HSE06-D3(BJ)//r²SCAN+rVV10 gives bis(2,4-dimethylpentadienyl)ruthenium adsorbed on a full inhibitor layer of bis(dimethylamino)dimethylsilane (bound by SiMe2(NMe2)2 + H* → SiC4H12N* + C2H7N; 2.1 per nm²), less one molecule per cell, on amorphous SiO2 with 4.1 OH per nm² (1.45 nm² cell) (remark: not checked against measurements; one patch of a glass that a learned potential made; the reference layer relaxed to a lower form; the slab has a lower form) a non-dissociative adsorption energy (negative if bound) of -0.86 eV.